Computed values

crystal, space group, method, average volume per atom [Å³ per atom]
Na3CdH5, I4/mcm, DFT-r2SCAN, 13.6
BAl3P3As, Pmm2, DFT-PBEsol, 18.6